First-principles data

## amorphous In-Ga oxide (In:Ga = 1:1), O atom (bonded to 2 In; 3.64 Å from the defect) at an O vacancy with one H 2.5 Å away (charge -1; as H on metal; the missing O was bonded to 3 In; the metals nearest to the vacant site are In at 1.6 Å, In at 1.9 Å, In at 2.2 Å, Ga at 3.2 Å and In at 3.5 Å)
DFT (r2SCAN) results
remark: such values missed their lab check; a learned potential made the glass; metals trap two of the electrons, and in HSE06 such forms are almost never as stable as charge +1
¹⁷O QCC (C_Q): 5.50 MHz
EFG asymmetry parameter η: 0.75

## SrF2(111) surface, reaction Sr* + 2 F* + HCOOH(g) → Sr vacancy + SrF(HCOO)(g) + HF(g) at a top Sr atom (originally bonded to 7 F), 1.29 nm² cell
rev-vdW-DF2//r²SCAN+rVV10 results
remark: r2SCAN+rVV10 missed its lab check on which materials etch
ΔE_rxn per atom removed (overall reaction): 5.87 eV

## added Y atom in a-TaC, relaxed from the largest voids, mean over sites
DFT (r2SCAN) results
remark: this method missed its lab check; a learned potential made the glass; the glass settled further at some sites; other atoms move most in some hops; single hops understate the barrier to diffusion
single-hop diffusion barrier, easiest hop: 2.61 eV

## adsorbate-free β-Si3N4(0001), surface N atom (bonded to Si, and to S of the adsorbate; 1.1 Å above the adsorbate-free surface's top heavy atom; one of 2 alike) beside reacted SF6 (split into F2S (on N) and 4 × F (on Si)), coverage 0.67 per nm²
HSE06 ΔSCF on r²SCAN+rVV10 geometries results
remark: its lab check passed, but had no case like this; the surface is metastable, as it has a lower form; other products may be lower
N 1s binding energy (referenced to the vacuum level of the adsorbate-free surface, calibrated to one measured line): 404.00 eV
N 1s CLS relative to the substrate component: 1.34 eV

## cubic iridium (Ir) (Fm-3m), decohesion at a (111) layer of interstitial helium atoms, 3.91 He per nm² or 1 per 4 primitive cells of the plane, neutral cell, cut between atomic planes 2.22 Å apart
RPBE on rescaled r²SCAN geometries results
remark: not checked against measurements
change in unrelaxed cleavage energy per He atom with respect to the pristine crystal: -3.44 eV
maximum traction under rigid separation (estimated at the r2SCAN peak-traction opening): 18.5 GPa
relative shift of the maximum traction from the pure-crystal value, estimated at the opening of maximum traction in r2SCAN: -50.5 %

## the reaction Cu(Cp)* + O* → Cu(cyclo[CCHCHCHCH])* + OH* on Cu(111)
r²SCAN+rVV10//rev-vdW-DF2 results
remark: the same calculation in rev-vdW-DF2 missed its lab check
activation energy relative to the separately adsorbed reactants: 1.07 eV

## clean RuAl(110) surface, C atom (bonded to O and 2 C, and to Ru of the surface; one of 2 alike) of intact adsorbed hexafluoroacetylacetone (enol), coverage 1.00 per nm²
RPBE ΔSCF on r²SCAN+rVV10 geometries results
remark: not checked against measurements
core-level C 1s binding-energy shift (relative to C bonded to O and 2 C in gaseous Hhfac, a mean over 2 such atoms, after adding the adsorbate-free surface's work function): -3.73 eV

## bare Ni(111) surface, ordered monolayer of the phosphonic acid C18H39O3P (R-PO(OH)2 → RPO3* + H2, R = octadecyl), 4.81 molecules per nm², 1 per cell
rev-vdW-DF2 results
remark: this kind of calculation missed its lab check
coating thickness t (highest atom of the surface before coating to highest atom of the monolayer, H ignored): 21.3 Å

## 4H-SiC(0001) slab with one H adsorbed on every first-layer Si atom, band of the Si-H stretch of SiH bonded to three C (5 modes per cell) at the reacting site before the step Si-H* + Hf(NMe2)4 → Si-Hf(NMe2)3* + HNMe2, 1.0 nm² cell
rev-vdW-DF2 results
intensity-weighted harmonic frequency ΣI_iω_i/ΣI_i: 2116 cm⁻¹

## SiO2(101) (α-cristobalite, 4.9 single silanols/nm²), reaction O-H* + Si2Cl6 + NMe3 → O-Si(SiCl3)Cl2* + NMe3·HCl (first ligand exchange; SiCl3 = trichlorosilyl), 1.63 nm² cell
r²SCAN+rVV10 results
zero-point correction to the co-adsorption energy of both molecules before reaction: 0.00 eV

## Ge(001)-(2×1) with all other surface sites capped by H, reaction F* + H* → HF(g) (recombinative desorption) at facing atoms of two dimer rows (Ge-F and Ge-H), 2.56 nm² cell
transition-state theory on HSE06-D3(BJ)//r²SCAN+rVV10 with a ωB97M-V cluster correction results
remark: r2SCAN+rVV10 missed its lab check on barriers; a state with two lone dangling bonds may have a lower, spin-polarized form
log10(k/s⁻¹) at 300 °C: -7.6
log10(k/s⁻¹) at 400 °C: -4.5
log10(k/s⁻¹) at 500 °C: -2.1

## zinc monoxide (ZnO), S replacing O neighboring Cu replacing Zn, charge +1, spin 1, about Cs symmetry, nucleus: O with 4 Zn at 1.95 to 1.98 Å, 5.39 Å from the atom with the most spin
hybrid DFT (HSE06) results
¹⁷O isotropic hyperfine coupling constant: -2.40 MHz
uniaxial hyperfine constant b of the oxygen-17 nucleus (A∥ = a + 2b): -1.60 MHz
quadrupolar coupling constant χ of oxygen-17: -0.55 MHz
EFG asymmetry parameter η: 0.03
spin-up minus spin-down electron count in the atom's Voronoi cell: 0.018 electrons
s-orbital spin population in the atom's PAW sphere: 0.001 electrons

## a-InGaZnO (In:Ga:Zn = 2:1:2), O atom (neighbours Zn at 1.96 Å (which has 4 O), Zn at 1.97 Å (5 O), In at 2.14 Å (5 O), In at 2.15 Å (6 O)), defect-free, quenched sample 7, 1 eV broadening, energy scale calibrated to ZnO's measured peak
r²SCAN with half a core hole results
remark: such values missed their lab check; a learned potential made the glass
O K-edge absorption threshold (taken at a cross-section of 0.25 Mb): 531.88 eV
intensity-weighted mean energy of the O K-edge absorption (528–548 eV): 539.06 eV
position of the 1st of 4 absorption peaks at the O K edge: 533.1 eV
O K-edge NEXAFS peak energy (2nd peak out of 4): 535.8 eV
photon energy at the 3rd of 4 O K-edge absorption maxima: 538.2 eV
O K-edge XANES peak energy (peak 4 of 4): 545.8 eV

## CO2 on a-HfO2 with 6.7 F per nm², coverage 0.84 per nm², intact
rev-vdW-DF2//r²SCAN+rVV10 results
remark: not checked against measurements; one small patch, and a learned potential made the glass; the surface is metastable, as it has a lower form; a bond of the surface opens
ΔE_ads (negative means binding): -0.46 eV

## gallium monophosphide (GaP), Si replacing Ga neighboring O replacing P, charge +1, spin 1/2, about Cs symmetry, nucleus: Ga with 4 P at 2.36 to 2.37 Å, 3.78 Å from the atom with the most spin, mean of 2 alike
DD-PBE0 on HSE06 geometries results
remark: this charge is never the stable one
spin-up minus spin-down electron count in the atom's Voronoi cell: 0.016 electrons

## short-circuited TiN(111)/Hf0.5Zr0.5O2(001)/TiN(111) capacitor with a polar Pca2_1 film and Ti-terminated electrodes, 8 cation planes thick, ordered alloy, rock-salt TiN strained to fit the film, abrupt single-domain model, polarization counted from cubic fluorite, with W in place of all the outermost cations and 1 O added for each outermost cation at its top interface, polarized toward the top interface, planes counted from the interface that the polarization points away from
r²SCAN+rVV10 results
remark: not checked against measurements
DOS(EF) of cation plane 1: 0.16 per eV per cation
DOS(EF) of cation plane 2: 0.0068 per eV per cation
DOS(EF) of cation plane 3: 0.00067 per eV per cation
DOS(EF) of cation plane 4: 6.8e-05 per eV per cation
DOS(EF) of cation plane 5: 0.00020 per eV per cation
DOS(EF) of cation plane 6: 0.0030 per eV per cation

## O vacancy near the interface of SiO2 on relaxed Si0.75Ge0.25(001), 3.1 Å into the amorphous SiO2 from interface 1, at a site bonded to 2 Si
TASK results
remark: one site in one model; shallow levels aren't counted
equilibrium defect charge state across the full band gap of Si0.75Ge0.25: 0.00 e

## a-InGaZnO (In:Ga:Zn = 2:3:1), O atom (bonded to 1 In, 1 Ga and 1 Zn; 2.83 Å from the defect) at interstitial H (charge -1; as H on metal; nearest metals Ga at 1.7 Å, Zn at 1.7 Å, Ga at 2.5 Å, In at 3.5 Å and In at 3.6 Å)
DFT (r2SCAN) results
remark: not checked against measurements; a learned potential made the glass; usually not the lowest form at this charge; includes a lasting rearrangement of the glass; without the cell's charged background, about 0.2 eV higher per unit of positive charge; with the core hole its sign may differ
initial-state oxygen 1s core-electron binding energy minus its mean value in the film without defects: -0.04 eV
initial-state oxygen 1s core-electron binding energy minus that of the same atom without the defect: 0.05 eV

## cubic aluminium antimonide (AlSb) (F-43m), Si substituting for Sb at the Al core of a 30° Shockley partial, Burgers vector 1/6⟨112⟩, line along ⟨110⟩, glide plane (111), core structure: glide set, with its core atoms paired along the line, one defect per 17.5 Å of line
HSE06 on r²SCAN geometries results
remark: the same calculation in r2SCAN missed its lab check in Si; only the best place tried, as it's hardly bound or is repelled; includes the potential of a charged line, which depends on the cell
dislocation binding energy of the defect with charge -1, positive if attractive: -0.06 eV

## a-InGaZnO (In:Ga:Zn = 2:1:3), In atom (with a share of the trapped electrons; neighbours O at 2.20, 2.22, 2.23 and 2.48 Å; nearest metal Ga at 2.67 Å; 2.86 Å from the defect) at interstitial H (charge -1; as a hydroxyl; nearest metals In at 2.5 Å, In at 2.5 Å, Zn at 2.9 Å, In at 2.9 Å and Zn at 3.0 Å)
HSE06 on r²SCAN geometries results
remark: such values missed their lab check, which had only other elements; a learned potential made the glass; metals trap two of the electrons, and in HSE06 such forms are almost never as stable as charge +1; includes a lasting rearrangement of the glass
¹¹⁵In quadrupolar coupling constant C_Q: 292 MHz
EFG asymmetry parameter η: 0.30

## Cu_Si substitutional defect at the (101) twin boundary of MnP-type NiSi, 1.98 solute atoms per nm²
PBEsol + Landauer transport results
remark: the same calculation in r2SCAN missed its lab check on pure metals' clean boundaries; a lower structure may exist; may not be converged
segregation-induced change in GB specific resistance: 0.68 fΩ m²
specific resistance (resistance × area): 2.28 fΩ m²
average electron reflection coefficient: 59.1 %
G/A (Landauer): 0.2589 ×10¹⁵ S/m²

## anatase TiO2 (I41/amd) with a 1.56% Sb fraction on the Ti sublattice (4.6×10²⁰ cm⁻³), periodic array of neutral dopants, at the undoped r2SCAN lattice, no spin-orbit coupling
TASK on r²SCAN geometries results
remark: not checked against measurements
doped-to-undoped band velocity ratio at the Fermi surface, corrected for supercell band folding: 0.98
Bloch character of the unfolded band at the Fermi energy: 97 %
proportion of the band's wavefunction weight on Sb sites at E = EF: 0.0 %
projection of the pristine host band onto the atom the dopant replaces, at the Fermi surface: 1.5 %

## clean AlN(10-10) surface, I atom (bonded to Al of the surface) of reacted SiH2I2 (split into H2ISi (on Al and N) and I (on Al)), coverage 1.08 per nm²
HSE06 ΔSCF on r²SCAN+rVV10 geometries results
remark: not checked against measurements; other products may be lower
ΔBE(I 3d5/2) vs. I bonded to Si in SiH2I2(g): -2.15 eV

## single aluminum adatom at an A-type step, with its square microfacet, on Ag(111)
r²SCAN+rVV10 results
remark: the adatom is metastable, as it's lower once it enters or rearranges the surface
energy at the lower step edge relative to the terrace: -0.764 eV